Q: What does PBEsol+SOC give for ordered Cs0.5NaLi1.5Bi [P3m1] (remark: doubtful: it includes the strain energy of another functional's geometry)?
A: The mixing enthalpy with respect to P3m1 CsNa5Bi2 and P3m1 CsLi5Bi2 is 31.70 meV atom⁻¹.

Task: estimate the LDA result for CsNaLi4Bi2 [P3m1] (remark: doubtful: it includes the strain energy of another functional's geometry).
Answer: mixing enthalpy with respect to P3m1 CsNa5Bi2 and P3m1 CsLi5Bi2 3.335 meV atom⁻¹